| crystal | symmetry | system | theory | remark | result |
|---|---|---|---|---|---|
| clean Mo(110) | - | Mo(CO)6 adsorbed on a full inhibitor layer of 2,2,6,6-tetramethyl-3,5-heptanedione (enol) (bound by Hthd → C11H19O2* + ½ H2; 1.3 per nm²), less one molecule per cell,, 1.54 nm² cell | optB88-vdW//r2SCAN+rVV10 | not checked against measurements; the adsorbed molecule has taken so much charge that it has all but reacted | molecular adsorption energy (negative if bound) -4.50 eV |
| bare monoclinic HfO2(-111) | - | surface O atom (bonded to 3 Hf, and to Hf of the adsorbate; 0.4 Å below the adsorbate-free surface's top heavy atom) beside intact adsorbed Hf(NMe2)4, coverage 0.76 per nm² | r2SCAN ΔSCF on r2SCAN+rVV10 geometries | its lab check passed, but had no case like this | O 1s XPS binding energy referred to the vacuum level of the surface before adsorption and calibrated to a single measured peak 535.31 eV; O 1s relative binding energy (substrate line set to zero) -0.18 eV; O 1s initial-state shift vs. the substrate line -0.06 eV; O 1s XPS shift due to final-state effects, measured from the substrate's own peak -0.12 eV |
| the gas-phase dissociative electron attachment e⁻ + CrO2HEt → CrO2Et + H⁻ | - | - | CCSD(T)//ωB97X-D3(BJ) | not checked against measurements; some of this molecule's thresholds have a large triples correction | 0 K thermochemical threshold energy 1.71 eV |
| GaAs | F-43m | Ga on As's site at the As core of the 30° Shockley partial, Burgers vector 1/6⟨112⟩, line along ⟨110⟩, glide plane (111), core structure: glide set, with its core atoms paired along the line, one defect per 16.0 Å of line | dielectric-dependent r2SCAN hybrid on r2SCAN geometries | the same calculation in r2SCAN missed its lab check in Si; includes the potential of a charged line, which depends on the cell | binding energy to the dislocation in charge state -1 (positive = attractive) 1.25 eV |
| dissociation of adsorbed Ta(NH2)F4 to adsorbed TaF4 and NH2 on N-terminated ε-TaN(10-11) | - | - | harmonic transition-state theory on optB88-vdW//rev-vdW-DF2 | the same calculation in rev-vdW-DF2 missed its lab check on barriers; an earlier saddle may be higher | log10 kf(200 °C) in s⁻¹ 7.7; log10 kf(300 °C) in s⁻¹ 8.7; log10 kf(400 °C) in s⁻¹ 9.5; 300 °C reverse rate constant per site at unit coverages, log10(k/s⁻¹) 2.3 |
| a-In–Ga–Zn–O with cation ratio In:Ga:Zn = 2:1:3 | - | Zn atom (bonded to 4 O; to 5 O without the defect; 2.11 Å from the defect) at an O vacancy (charge +2; the missing O was bonded to 1 In, 1 Ga and 2 Zn; nearest metals Zn at 2.1 Å, Zn at 2.1 Å, In at 2.4 Å, Ga at 2.6 Å and In at 3.0 Å) | r2SCAN meta-GGA | not checked against measurements; a learned potential made the glass; without the cell's charged background, about 0.2 eV higher per unit of positive charge; with the core hole its sign may differ | initial-state ΔBE(Zn 1s) vs. the Zn mean in the defect-free film 0.55 eV; ΔEB(Zn 1s, initial state) with respect to the same site in the defect-free cell 0.47 eV |
| aqueous Si–N hydrolysis of the Si(OH)3-NH2 cluster model of SiN_x with water as the attacking species | - | 3 further explicit waters, in pure water, associative path | LC-ωPBE-D3(BJ)/SMD//B3LYP-D4 | this method missed its lab check; the change with temperature is unreliable; ωB97M-V's Si-N barriers are far below those from measured etch rates | log10 of the Eyring rate constant per bond (s⁻¹) in pure water at 80 °C 3.6; log10 of the Eyring rate constant per bond (s⁻¹) in pure water at 160 °C 3.7 |
| elementary step CH2* + * → CH* + H* on Co(0001) | - | - | r2SCAN+rVV10//rev-vdW-DF2 | not checked against measurements | reaction energy at infinite separation of the adsorbed species -0.24 eV |
| zinc-blende InP | - | Sb substituting for In (Sb(In)), with the pure elements as reservoirs | rev-vdW-DF2 with HSE06 band edges | not checked against measurements | midgap formation energy 1.75 eV; favored charge state for the Fermi level at the gap center 1 e |
| zinc-blende AlP | - | Sb substituting for Al (Sb(Al)), neutral, 1e20 defects/cm³, 300 K, relaxation-time approximation | PBEsol (partly with r2SCAN force constants) + T-matrix and Boltzmann transport | the same calculation in r2SCAN missed its lab check; from a small supercell, whose images affect the defect strongly; the force constants are rough | frequency below which phonons contribute 50% of κL 3.8 THz; cutoff phonon mean free path for 50% accumulation of κ_lat 47 nm |
| beta-Si3N4 | - | Si monovacancy (V(Si)), net spin 1 μB at charge -3 and 0 μB at charge -4 | r2SCAN meta-GGA | an unsure charge correction | configuration coordinate displacement ΔQ for the -3/-4 transition 1.14 amu^½ Å; maximum atomic displacement between charge states -3 and -4 0.12 Å |
| gas-phase dissociative ionization e⁻ + Rh(C5Me5)(C2H4) → Rh(C5Me5)⁺ + C2H4 + 2 e⁻ | - | - | ωB97M-V//ωB97X-D3(BJ) | not checked against measurements | 0 K thermochemical threshold energy 7.50 eV |